He migration by the interstitial mechanism in Ta2N (P-31m) (at the highest saddle for diffusion within the (001) plane, He next to 3 Ta and 1 N) was studied in DFT-r2SCAN, where its closest He-Ta contact equals 1.82 Å, its closest He-N contact equals 2.22 Å, its distance from He to the nearest ideal Ta lattice site equals 1.67 Å and its He hop length equals 1.20 Å.